formula & symmetry & system & method & remark & result & lab value \\
\hline
TlSr$_4$O$_5$ & I4/m, #87 & - & r²SCAN & - & elastic shear modulus 51 GPa; elastic modulus (E) 128 GPa & - \\
SrLa$_5$ZnW$_2$O$_{13}$Cl$_5$ & P-1, #2 & - & r²SCAN+rVV10 & - & B$_0$ 95 GPa & - \\
W$_3$PoTe$_{12}$O$_{48}$ & P-1, #2 & temperature: 300, carriers: electrons, doping: 19 & AMSET in r²SCAN & - & n-type carrier mobility at 300 K computed with AMSET 12 cm² V⁻¹ s⁻¹; thermoelectric power from AMSET for 10¹⁹ electrons/cm³ at 300 K -265 μV/K; AMSET power factor at 300 K and optimal electron doping 2.2 μW/(cm K²) & - \\
TaWTcC$_2$N & Amm2, #38 & (001) surface & r²SCAN & - & E$_{surf}$ 2.37 J m-2 & - \\
Sn$_2$Te$_5$ & R-3m, #166 & - & r²SCAN+rVV10 & - & elastic shear modulus 18 GPa; elastic modulus (E) 49 GPa & - \\
spinel CoCr$_2$O$_4$ & Fd-3m, #227 & - & r²SCAN+U & - & mass density 5.18 g/cm³; formation energy with respect to competing phases -81 meV per atom & density = 5.14 g/cm³ (298 K) \\
Lu$_2$O$_3$ & R-3c, #167 & (11-23) surface & r²SCAN & - & E$_{surf}$ 1.68 J m-2 & - \\
KCu$_9$ & P-31m, #162 & - & r²SCAN+rVV10 & - & net magnetic moment μ 0.00 μB per atom & - \\
Ba3PdV4(PO4)8 & C2/m & - & r²SCAN+U & - & B$_0$ 75 GPa & - \\
Al2S3 & R3m & - & vdW-DF3-opt2 & - & sliding energy barrier 2.04 meV/Å²; interlayer sliding barrier (at the harder gap if there are two) 2.04 meV/Å² & - \\
LiCuBeSnS$_4$ & I-4, #82 & (110) surface & r²SCAN & may be polar & E$_{surf}$ 0.67 J m-2 & - \\
TlBa4Ti2Ta3O16 & P4/mmm & - & HSE & - & calculated smallest direct band-gap energy E$_g$,dir 3.42 eV & - \\
Cs2Ba2SrO4 & P-3m1 & - & HSE & - & calculated smallest direct band-gap energy E$_g$,dir 2.79 eV; calculated band-gap energy (incl. SOC) 2.55 eV & - \\
Mn2FeSn3 & Cmmm & - & r²SCAN & - & V/N 19.3 A^3/atom & - \\
K3Sr16Sm5As2S22 & Immm & neutral S vacancy, S-rich & r²SCAN+rVV10 & - & E$_f$ 5.05 eV & - \\
LuZrN$_2$ & Pmma, #51 & - & r²SCAN & - & B$_0$ 224 GPa & - \\
ordered In$_{1.25}$Ga$_{0.75}$O$_3$ & P6$_3$/mmc, #194 & - & HSE & - & V/N 11.9 A^3/atom & - \\
NiMnF$_8$ & P-42$_1$m, #113 & - & r²SCAN+rVV10 & - & V/N 10.8 A^3/atom & - \\
Ca$_3$MnN$_3$ & P6$_3$/m, #176 & - & r²SCAN & - & B$_0$ 88 GPa & - \\
Pt$_4$BeZn$_3$ & P4/mmm, #123 & - & r²SCAN & - & net magnetic moment μ 0.00 μB per atom & - \\
Ag2HgSiTe4 & P-42m & - & r²SCAN+rVV10 & - & mass density 6.37 g/cm³; formation energy with respect to competing phases 50 meV per atom; atomisation energy per atom 2.80 eV per atom; DOS at E$_F$ 0.02 per eV per atom & - \\
Sc$_5$SbTe$_5$ & C2/m, #12 & (101) surface & r²SCAN+rVV10 & - & E$_{surf}$ 0.57 J m-2 & - \\
Mg$_5$TeSe$_3$S & R-3m, #166 & - & r²SCAN & - & V/N 21.0 A^3/atom & - \\
Mg$_{11}$InSe$_8$S$_4$ & P1, #1 & - & HSEsol & - & calculated VBM–CBM gap 1.28 eV & - \\